{"formula": "SnSeS4", "sg": "P2/m, #10", "case": "P = 2 GPa", "xc": "r2SCAN+rVV10", "unit-cell edge length a [Å]": 5.676, "unit-cell parameter b [Å]": 3.601, "lattice parameter c [Å]": 6.159, "ρ [g/cc]": 4.300, "mean NN distance [Å]": 2.525, "distance from tin to the closest atom in its first coordination shell [Å]": 2.551}
{"formula": "AgAlTe2", "sg": "P3m1, #156", "xc": "PBEsol", "computed energy gap [eV]": 0.0, "lab value": "AgAlTe2 (chalcopyrite, I-42d): band gap 2.27 eV (300 K)"}
{"formula": "ordered Ta0.5Nb0.5Au", "sg": "P4/mmm, #123", "xc": "PBEsol", "Hill shear modulus [GPa]": 75.64, "isotropic Young's modulus in the Voigt–Reuss–Hill (VRH) scheme [GPa]": 202.5, "elastic stiffness coefficient c11 [GPa]": 256.3, "elastic stiffness coefficient c12 [GPa]": 171.6, "elastic stiffness coefficient c13 [GPa]": 186.6, "elastic stiffness coefficient c33 [GPa]": 292.2}
{"formula": "SrCaTi2F10", "sg": "C2", "xc": "HLE17", "total magnetic moment per atom [μB/atom]": 0.1}
{"formula": "MnFe2Ni", "sg": "I4/mmm", "xc": "r2SCAN-L", "total magnetic moment per atom [μB/atom]": 1.3}
{"formula": "Cs2PuCl6", "sg": "P-3m1, #164", "case": "+2.4% biaxial strain in (11-20), no Poisson relaxation", "xc": "PBEsol", "largest local magnetic moment (spin contribution) [μ_B]": 3.959, "energy difference ΔE with respect to the unstrained lattice [meV/atom]": 2.967, "mean in-plane stress σ∥ (positive = tensile) [GPa]": 0.569}
{"formula": "MgSc2SnO6", "sg": "R3, #146", "xc": "AM05", "average high-frequency dielectric constant": 4.261, "mean long-wavelength refractive index": 2.064, "linear birefringence (e-ray index minus o-ray index)": -0.057}
{"formula": "AgGaSe2", "sg": "P-4m2, #115", "xc": "HSE06", "computed lowest direct band-gap energy E_dir [eV]": 0.951, "lab value": "AgGaSe2 (I-42d): band gap 1.83 eV"}
{"formula": "SnBiO2Cl", "sg": "I4mm, #107", "xc": "TM", "remark": "doubtful", "mh* (harmonic average over directions) [m_e]": 2.659}
{"formula": "WPd2", "sg": "Immm, #71", "xc": "PBEsol+DMFT", "largest local d moment surviving at long times in the paramagnet [μ_B]": 0.015, "max. instantaneous d moment [μ_B]": 0.811, "quasiparticle mass renormalisation": 1.020}
{"formula": "Hg2SiTe4", "sg": "I-42m", "xc": "HLE16", "remark": "doubtful", "average high-frequency dielectric constant": 8.480, "mean long-wavelength refractive index": 2.912}
{"formula": "SnPbGeSi", "sg": "I212121, #24", "xc": "MS1", "remark": "doubtful: it includes the strain energy of another functional's geometry", "energy of mixing ΔE_mix (reference states: Sn2GeSi and Pb2GeSi, both in space group I212121) [meV/atom]": -7.389}
{"formula": "ZrPtNiCu", "sg": "Pmmm, #47", "xc": "PBEsol", "remark": "without LO-TO splitting", "top zone-centre optical mode [cm⁻¹]": 227}
{"formula": "LaAg2InO4", "sg": "P-3m1, #164", "xc": "PBEsol", "CBM effective mass [m_e]": 0.37}
{"formula": "WAg2Cu", "sg": "Pmmm", "xc": "PET-MAD-S 1.6 (machine-learned potential)", "V/N [Å³/atom]": 15}
{"formula": "CaPbHf2O6", "sg": "Imm2, #44", "xc": "LDA", "mh* (harmonic average over directions) [m_e]": 1.616}